First-principles data

r²SCAN predicts that cubic Lu$_{4}$C$_{3}$ (I$\bar{4}$3d, no. 220) has a volumetric mass density of 11.07 g/cm3, an energy relative to competing phases of -1 meV atom⁻¹ and a cohesive energy (E$_{coh}$) of 6.20 eV atom⁻¹.

r²SCAN predicts that tetragonal ScZr$_{3}$C$_{3}$O (P4/mmm, no. 123) (spin-orbit: if heavy) has a r2SCAN resistivity of a square wire of width 8 nm at 300 K, including any spin-orbit correction of 42.1 micro-ohm cm.

r²SCAN predicts that Sc2TcH6 (Fm-3m) has an average volume per atom of 8 Å³/atom.

HSE06 with independent particles, at long wavelengths gives NiAs-type MgS (wavelength: 193) a long-wavelength refractive index (HSE06-IPA) of 2.22 and a HSE06 independent-particle birefringence in the long-wavelength limit of 0.020. In experiments on MgS (Fm-3m), the refractive index is 2.271 (at 589 nm, 298 K).

HSE06, on the structure from r2SCAN+U predicts that 3R-CuFeO$_{2}$ has an optical dielectric constant ε$_{∞}$ calculated with HSE06 of 6.23.

r²SCAN gives Fe2Ga (I4/mmm) an average volume per atom of 12 Å³/atom.

r²SCAN predicts that Sr3La2Al2O7(O2)2 (I4/mmm) has a net magnetic moment μ of 0.0 μB/atom.

HSE06 predicts that tetragonal Hf$_{2}$IrCuGe$_{2}$ (I$\bar{4}$2d, no. 122) has an E$_{form}$ of -0.7 eV atom⁻¹.

the Bethe-Salpeter equation for an X-ray absorption spectrum (on r2SCAN's bands) gives monoclinic Ba$_{2}$Hf$_{2}$(O$_{2}$)F$_{10}$ (C2/m, no. 12) a X-ray absorption cross section at the first maximum of the oxygen K edge from the Bethe–Salpeter equation of 5.77 Mb.

r2SCAN+rVV10 predicts that trigonal In$_{3}$Se$_{4}$ (P$\bar{3}$m1, no. 164) has an elastic shear modulus of 9 GPa and a modulus of elasticity of 25 GPa.

HSE06 gives cubic KTaO$_{3}$ (Pm$\bar{3}$m, no. 221) (carriers: electrons) a minimum vertical separation between the two lowest conduction bands near the CBM (HSE06 without SOC, up to 5 eV) of 0.00 eV.

r²SCAN gives Ba3Sc2IrO9 (P-3m1) (remark: the magnetic order is undecided) a maximum local magnetic moment of 1.09 μ_B and a magnetization of 0.00 T.